Computed values

At the HSE06 level, the (Zn_{Ga} + Zn_{Ga}) complex in β-gallium sesquioxide (remark: shallow levels aren't counted) shows a lowest stable charge of -2 e.